The As-Li pair (As_N–Li_Ga) in wurtzite GaN (P6_3mc) (charge -1, spin 1/2, about C3v symmetry) was studied in r2SCAN on HSE06 geometries, where its total spin-up minus spin-down population of the As atoms equals 0.43 electrons, its total spin-up minus spin-down population of the Ga atoms equals 0.09 electrons, its total spin-up minus spin-down population of the Li atoms equals 0.04 electrons and its total spin-up minus spin-down population of the N atoms equals 0.44 electrons.